{"compound": "biaxially strained H-covered Si(001)-(2×1), ε = −1.5%", "system": "neutral S atom on Si's site, 2.29 nm² surface cell", "method": "HSE06-D3(BJ)//r2SCAN+rVV10", "remark": "r2SCAN+rVV10 missed its lab check; its electronic state is in doubt", "ΔE_seg (ninth layer to top layer, H of that site removed as ½ H2), negative if favourable [eV]": -1.34}
{"compound": "H-covered Si(001)-2×1, strained by −1.5% in its plane", "system": "neutral Te atom on Si's site, 2.29 nm² cell", "method": "HSE06-D3(BJ)//r2SCAN+rVV10", "remark": "r2SCAN+rVV10 missed its lab check; its electronic state is in doubt", "ΔE_seg (ninth layer to top layer, H of that site removed as ½ H2), negative if favourable [eV]": -1.61}